First-principles data

- amorphous GaZnO_x (Ga/Zn = 1/5), O atom (bonded to 1 Ga and 2 Zn; 3.34 Å from the defect) (the higher in coupling of 2 such) at interstitial H (charge +1; as a hydroxyl; nearest metals Zn at 2.4 Å, Ga at 2.5 Å, Zn at 2.6 Å, Zn at 2.6 Å and Zn at 2.8 Å): HSE06 on r2SCAN geometries (remark: such values missed their lab check; a learned potential made the glass; includes a lasting rearrangement of the glass) oxygen-17 quadrupolar coupling C_Q 5.09 MHz
- amorphous In-Ga-Zn oxide (In:Ga:Zn = 1:2:1), O atom (bonded to 1 In, 1 Ga and 1 Zn at 1.81 to 2.10 Å), defect-free, quenched sample 8: r²SCAN (remark: such values missed their lab check; a learned potential made the glass; the sign means little, as η is near 1) oxygen-17 quadrupolar coupling C_Q 3.24 MHz, ηQ 0.96
- amorphous InZnO_x (In/Zn = 5/1), O atom (bonded to 3 In at 2.09 to 2.13 Å) (the lower in coupling of 2 such), defect-free, quenched sample 6: HSE06 on r2SCAN geometries (remark: such values missed their lab check; a learned potential made the glass) oxygen-17 quadrupolar coupling C_Q 3.72 MHz
- amorphous Ga-Zn oxide (Ga:Zn = 1:1), O atom (bonded to 1 Ga and 3 Zn; 2.84 Å from the defect) at an O vacancy (charge 0; the missing O was bonded to 1 Ga and 2 Zn; nearest metals Ga at 1.5 Å, Zn at 1.8 Å, Zn at 2.1 Å, Ga at 2.8 Å and Ga at 3.3 Å): r²SCAN (remark: such values missed their lab check; a learned potential made the glass) oxygen-17 quadrupolar coupling C_Q 3.38 MHz, ηQ 0.40
- a-InGaZnO (In:Ga:Zn = 3:1:2), O atom (bonded to 2 In and 1 Ga; 2.93 Å from the defect) at an O vacancy (charge +2; the missing O was bonded to 2 In and 1 Zn; nearest metals Zn at 2.2 Å, In at 2.6 Å, In at 2.6 Å, Zn at 2.9 Å and In at 3.1 Å): r²SCAN (remark: such values missed their lab check; a learned potential made the glass) oxygen-17 quadrupolar coupling C_Q 4.94 MHz, ηQ 0.54
- amorphous In-Ga oxide (In:Ga = 3:1), O atom (neighbours Ga at 1.88 Å (which has 3 O), In at 2.20 Å (6 O), In at 2.20 Å (5 O), In at 2.26 Å (6 O); 3.41 Å from the defect) at an O vacancy holding one H (charge -1; as H on metal; the missing O was bonded to 3 In and 1 Ga; nearest metals Ga at 1.7 Å, In at 1.9 Å, In at 2.4 Å, In at 2.5 Å and In at 3.6 Å): r²SCAN (remark: such values missed their lab check; a learned potential made the glass; it may ionize in a larger cell; metals trap two of the electrons, and in HSE06 such forms are almost never as stable as charge +1) oxygen-17 quadrupolar coupling C_Q -1.74 MHz, ηQ 0.68
- amorphous In-Ga oxide (In:Ga = 1:5), O atom (bonded to 1 In and 2 Ga at 1.82 to 2.05 Å), defect-free, quenched sample 8: HSE06 on r2SCAN geometries (remark: such values missed their lab check; a learned potential made the glass) oxygen-17 quadrupolar coupling C_Q 4.85 MHz
- amorphous GaZnO_x (Ga/Zn = 2/1), O atom (bonded to 2 Ga and 2 Zn; 2.44 Å from the defect) at interstitial H (charge -1; as H on metal; nearest metals Ga at 1.7 Å, Zn at 1.8 Å, Ga at 2.2 Å, Zn at 3.0 Å and Ga at 3.1 Å): LAK on r2SCAN geometries (remark: such values missed their lab check; a learned potential made the glass; usually not the lowest form at this charge) oxygen-17 quadrupolar coupling C_Q -3.30 MHz
- amorphous In-Ga oxide (In:Ga = 1:2), O atom (bonded to 3 Ga; 3.75 Å from the defect) at interstitial H (charge -1; as a hydroxyl; nearest metals Ga at 2.4 Å, Ga at 2.6 Å, In at 2.7 Å, Ga at 2.9 Å and In at 2.9 Å): r²SCAN (remark: such values missed their lab check; a learned potential made the glass; metals trap two of the electrons, and in HSE06 such forms are almost never as stable as charge +1; includes a lasting rearrangement of the glass) oxygen-17 quadrupolar coupling C_Q 7.12 MHz, ηQ 0.31
- amorphous InGaO_x (In/Ga = 2/1), O atom (bonded to 2 In and 1 Ga; 3.21 Å from the defect) at an O vacancy (charge +2; the missing O was bonded to 1 In and 2 Ga; nearest metals Ga at 2.1 Å, In at 2.2 Å, Ga at 2.6 Å, Ga at 2.8 Å and In at 3.6 Å): r²SCAN (remark: such values missed their lab check; a learned potential made the glass; includes a lasting rearrangement of the glass; the sign means little, as η is near 1) oxygen-17 quadrupolar coupling C_Q -5.02 MHz, ηQ 0.93
- a-InGaZnO (In:Ga:Zn = 2:1:2), O atom (bonded to 1 In, 1 Ga and 1 Zn at 1.79 to 2.14 Å), defect-free, quenched sample 7: HSE06 on r2SCAN geometries (remark: such values missed their lab check; a learned potential made the glass; the sign means little, as η is near 1) oxygen-17 quadrupolar coupling C_Q 4.41 MHz
- amorphous GaZnO_x (Ga/Zn = 5/1), O atom (bonded to 2 Ga and 2 Zn at 1.86 to 2.16 Å), defect-free, quenched sample 8: r²SCAN (remark: such values missed their lab check; a learned potential made the glass) oxygen-17 quadrupolar coupling C_Q 2.56 MHz, ηQ 0.60
- amorphous In-Zn oxide (In:Zn = 1:3), O atom (bonded to 1 In and 3 Zn; 3.90 Å from the defect) at an O vacancy holding two H (charge +2; as one H on metal and a hydroxyl; the missing O was bonded to 4 Zn; nearest metals Zn at 1.9 Å, Zn at 1.9 Å, Zn at 2.1 Å, Zn at 3.2 Å and Zn at 3.4 Å): LAK on r2SCAN geometries (remark: such values missed their lab check; a learned potential made the glass) oxygen-17 quadrupolar coupling C_Q -1.66 MHz
- Ga2O3 in the amorphous state, O atom (bonded to 3 Ga; 3.17 Å from the defect) at an O vacancy holding one H (charge -1; as H on metal; the missing O was bonded to 3 Ga; nearest metals Ga at 1.6 Å, Ga at 1.9 Å, Ga at 2.1 Å, Ga at 3.2 Å and Ga at 3.4 Å): r²SCAN (remark: such values missed their lab check; a learned potential made the glass; metals trap two of the electrons) oxygen-17 quadrupolar coupling C_Q 2.09 MHz, ηQ 0.47
- amorphous In-Ga-Zn oxide (In:Ga:Zn = 5:1:3), O atom (bonded to 3 In and 1 Ga; 3.95 Å from the defect) at interstitial H (charge +1; as a hydroxyl; nearest metals In at 2.5 Å, In at 2.6 Å, Zn at 2.6 Å, In at 2.7 Å and Zn at 2.7 Å): LAK on r2SCAN geometries (remark: such values missed their lab check; a learned potential made the glass) oxygen-17 quadrupolar coupling C_Q 1.09 MHz
- amorphous In-Zn oxide (In:Zn = 1:2), O atom (bonded to 4 Zn; to 1 In and 3 Zn without the defect; 3.13 Å from the defect) at an O vacancy (charge +2; the missing O was bonded to 2 In and 2 Zn; nearest metals In at 2.4 Å, Zn at 2.5 Å, Zn at 2.7 Å, In at 2.8 Å and Zn at 2.9 Å): r²SCAN (remark: such values missed their lab check; a learned potential made the glass; includes a lasting rearrangement of the glass) oxygen-17 quadrupolar coupling C_Q 5.20 MHz, ηQ 0.46
- a-InGaZnO (In:Ga:Zn = 2:1:1), O atom (bonded to 3 In and 1 Ga at 2.02 to 2.29 Å), defect-free, quenched sample 8: r²SCAN (remark: such values missed their lab check; a learned potential made the glass; the sign means little, as η is near 1) oxygen-17 quadrupolar coupling C_Q 2.10 MHz, ηQ 0.91
- a-InGaZnO (In:Ga:Zn = 3:1:1), O atom (bonded to 2 In and 2 Zn; 2.95 Å from the defect) at an O vacancy (charge +2; the missing O was bonded to 3 In and 1 Zn; nearest metals In at 2.2 Å, In at 2.4 Å, Zn at 2.7 Å, In at 2.7 Å and Zn at 2.9 Å): HSE06 on r2SCAN geometries (remark: such values missed their lab check; a learned potential made the glass) oxygen-17 quadrupolar coupling C_Q 3.44 MHz
- amorphous In-Ga-Zn oxide (In:Ga:Zn = 3:2:1), O atom (bonded to 3 In and 1 Zn; 2.88 Å from the defect) at interstitial H (charge +1; as a hydroxyl; nearest metals In at 2.5 Å, In at 2.5 Å, In at 2.6 Å, In at 3.1 Å and Ga at 3.3 Å): r²SCAN (remark: such values missed their lab check; a learned potential made the glass) oxygen-17 quadrupolar coupling C_Q -1.32 MHz, ηQ 0.68
- a-InGaZnO (In:Ga:Zn = 1:4:1), O atom (neighbours Ga at 1.88 Å (which has 4 O), Ga at 1.95 Å (5 O), Ga at 1.96 Å (4 O); 3.83 Å from the defect) at an O vacancy holding one H (charge +1; as H on metal; the missing O was bonded to 2 Ga and 1 Zn; nearest metals Ga at 1.7 Å, Ga at 2.2 Å, Zn at 2.7 Å, Ga at 2.9 Å and Ga at 3.5 Å): HSE06 on r2SCAN geometries (remark: such values missed their lab check; a learned potential made the glass) oxygen-17 quadrupolar coupling C_Q 5.52 MHz, ηQ 0.41
- amorphous In-Zn oxide (In:Zn = 1:5), O atom (bonded to 4 Zn; 3.53 Å from the defect) at an O vacancy (charge +2; the missing O was bonded to 4 Zn; nearest metals Zn at 1.9 Å, Zn at 2.2 Å, Zn at 2.5 Å, Zn at 2.5 Å and Zn at 3.3 Å): LAK on r2SCAN geometries (remark: such values missed their lab check; a learned potential made the glass) oxygen-17 quadrupolar coupling C_Q -1.96 MHz
- a-InGaZnO (In:Ga:Zn = 2:1:3), O atom (bonded to 1 In, 1 Ga and 2 Zn; 3.03 Å from the defect) at an O vacancy holding two H (charge 0; as two H on metals; the missing O was bonded to 2 In and 2 Zn; nearest metals In at 2.2 Å, In at 2.2 Å, Zn at 2.4 Å, Zn at 3.1 Å and Zn at 3.1 Å): r²SCAN (remark: such values missed their lab check; a learned potential made the glass) oxygen-17 quadrupolar coupling C_Q 2.22 MHz, ηQ 0.61
- a-InGaZnO (In:Ga:Zn = 4:1:1), O atom (bonded to 1 In, 1 Ga and 2 Zn; 2.56 Å from the defect) at an O vacancy holding two H (charge 0; as two H on metals; the missing O was bonded to 3 In and 1 Zn; nearest metals In at 2.2 Å, Zn at 2.2 Å, In at 2.3 Å, In at 2.5 Å and Ga at 3.2 Å): LAK on r2SCAN geometries (remark: such values missed their lab check; a learned potential made the glass; the sign means little, as η is near 1) oxygen-17 quadrupolar coupling C_Q 2.41 MHz
- a-InGaZnO (In:Ga:Zn = 2:3:1), O atom (bonded to 1 In and 3 Ga; 3.67 Å from the defect) at interstitial H (charge -1; as a hydroxyl; nearest metals Ga at 2.3 Å, In at 2.7 Å, In at 2.8 Å, In at 3.1 Å and Ga at 3.2 Å): r²SCAN (remark: such values missed their lab check; a learned potential made the glass; it may ionize in a larger cell; metals trap two of the electrons, and in HSE06 such forms are almost never as stable as charge +1) oxygen-17 quadrupolar coupling C_Q 3.32 MHz, ηQ 0.39